Calculated properties

Within DFT (r2SCAN), a P-on-S substitution (site 2 of 4) in monoclinic Y₅S₇ (#12) (1 in 21) is found to have a ΔE_sub of 1.84 eV.

Within hybrid DFT (HSE06), Zr substituting for Rh in RhSn2 (I4/mcm) (1 in 8) (remark: doubtful) is found to have a ΔE_sub of 1.13 eV.

A Hf-on-Ta substitution in hexagonal MoW₂Ta₂N₅ (#187) (1 in 8) was studied in DFT-PBEsol (remark: doubtful: the cells may differ in a second way, such as a distortion that only some of them made, so their differences needn't come from the stated change), where its ΔE_sub equals -1.13 eV.

Fe substituting for Ir (next to 6 Al, 4 Ir, 2 Ru and 2 Ti) in Ti2Ru3Ir3Al4 (Imm2) (1 in 6) was studied in DFT (LDA) (remark: doubtful: it includes the strain energy of another functional's geometry), where its ΔE_sub equals 1.18 eV.

Within DFT (r2SCAN), a Rh-on-Ir substitution in tetragonal IrCs₃O₄ (#139) (1 in 4) (remark: doubtful) is found to have a ΔE_sub of 1.31 eV.

Within MS-B86bl, a Ta-on-Zr substitution (site 1 of 2) in hexagonal GaZnZr₄C₂ (#187) (1 in 16) (remark: doubtful: it includes the strain energy of another functional's geometry) is found to have a ΔE_sub of 0.20 eV.

Within AM05, a W-on-Zr substitution in tetragonal NbZrSi₂As₂ (#99) (1 in 4) (remark: doubtful: it includes the strain energy of another functional's geometry) is found to have a ΔE_sub of 1.74 eV.

A Sn-on-Si substitution in monoclinic Bi₂Si₂O₇ (#12) (1 in 6) was studied in DFT (r2SCAN), where its ΔE_sub equals 4.89 eV.

Within SCAN+rVV10, a Ti-on-Zr substitution in tetragonal Ta₂ZrSi₂ (#127) (1 in 6) (remark: doubtful: it includes the strain energy of another functional's geometry) is found to have a ΔE_sub of -0.06 eV.

Within PET-OMAD-S (machine-learned potential), Bi substituting for Sb in GaAl2P2Sb (Imm2) (1 in 5) is found to have a ΔE_sub of 0.60 eV.

Within DFT (r2SCAN), Pb substituting for In in La2Ir4InGa3 (P-4m2) (1 in 4) is found to have a ΔE_sub of 0.79 eV.

A Pt-on-Cd substitution in wurtz-stannite CdCu₂SiS₄ (1 in 4) was studied in DFT (r2SCAN), where its ΔE_sub equals 2.33 eV.

Within r²SCAN+rVV10, Ba substituting for Sr in SrCaBi6 (P4/mmm) (1 in 4) is found to have a ΔE_sub of -0.25 eV.

Within DFT (r2SCAN), a F-on-Cl substitution in cubic MnK₂Cl₆ (#225) (1 in 24) is found to have a ΔE_sub of -1.77 eV.

A Si-on-As substitution in monoclinic InAsS (#11) (1 in 8) was studied in DFT-PBEsol (remark: doubtful), where its ΔE_sub equals 0.64 eV.

An Os-on-Fe substitution (9-fold site) in tetragonal Al₄Fe₃ (#139) (1 in 15) was studied in DFT (r2SCAN) (remark: doubtful: it includes the strain energy of another functional's geometry), where its ΔE_sub equals -0.32 eV.

Within DFT-PBEsol, a Ti-on-Al substitution in AlZr₃C₂ MAX phase (1 in 6) is found to have a ΔE_sub of 1.48 eV.

An In-on-Pd substitution in tetragonal Al₅Pd (#140) (1 in 8) was studied in mBEEF (remark: doubtful: it includes the strain energy of another functional's geometry), where its ΔE_sub equals 4.08 eV.

A Co-on-Ni substitution in hexagonal NiNb₃Se₆ (#182) (1 in 4) was studied in BEEF-vdW (remark: not the ground state; doubtful: it includes the strain energy of another functional's geometry), where its ΔE_sub equals 0.04 eV.

Within TM, Sb substituting for Pt in fluorite-type PtAl2 (Fm-3m) (1 in 16) (remark: doubtful: it includes the strain energy of another functional's geometry) is found to have a ΔE_sub of 2.09 eV.

Within hybrid DFT (HSE06), Ca substituting for Sr in double perovskite Sr2AlTaO6 (Fm-3m) (1 in 8) is found to have a ΔE_sub of 0.27 eV.

A Ti-on-Hf substitution (site 2 of 2) in trigonal VTa₃Hf₂C₆ (#156) (1 in 8) was studied in PET-MAD-S 1.6 (machine-learned potential), where its ΔE_sub equals 0.13 eV.

Within hybrid DFT (HSE06), a Sc-on-Ta substitution (site 3 of 3) in tetragonal Ru₃Ta₅ (#123) (1 in 20) (remark: doubtful: the cells may differ in a second way, such as a distortion that only some of them made, so their differences needn't come from the stated change) is found to have a ΔE_sub of -1.12 eV.

Zn substituting for Si (site 3 of 3) in Ca2RhPt3Si4 (C222) (1 in 12) was studied in hybrid DFT (HSE06), where its ΔE_sub equals 0.91 eV.

A Hg-on-Ga substitution in hexagonal AlGaPt₂Zr₂ (#187) (1 in 6) was studied in DFT-PBEsol (remark: doubtful), where its ΔE_sub equals 0.93 eV.

A Cl-on-F substitution in tetragonal YSeF (#129) (1 in 16) was studied in DFT (LDA) (remark: doubtful: it includes the strain energy of another functional's geometry), where its ΔE_sub equals 3.37 eV.

A Ge-on-Al substitution in trigonal TaAlC₂ (#156) (1 in 9) was studied in hybrid DFT (HSE06) (remark: doubtful: it includes the strain energy of another functional's geometry), where its ΔE_sub equals 2.09 eV.

A P-on-Se substitution (6-fold site) in rhombohedral Sb₂Se₂Te (#160) (1 in 14) was studied in r²SCAN+D3(BJ)-ATM, where its ΔE_sub equals 1.26 eV.

A Te-on-Br substitution (site 2 of 5) in monoclinic Hf₂CsBr₉ (#13) (1 in 36) was studied in DFT-PBEsol, where its ΔE_sub equals 2.80 eV.

Within hybrid DFT (HSE06), Mg substituting for Sn in Ru4Zn2SnGe (P4/mmm) (1 in 4) is found to have a ΔE_sub of 1.31 eV.

Bi substituting for Te (next to 1 Cd and 3 Zn) in Cd2Zn2S3Te (P3m1) (1 in 6) was studied in DFT-PBEsol, where its ΔE_sub equals 1.67 eV.

Within SevenNet-0+D3(BJ) (machine-learned potential), a Cl-on-Se substitution in tetragonal CdY₂Se₄ (#141) (1 in 16) is found to have a ΔE_sub of -0.69 eV.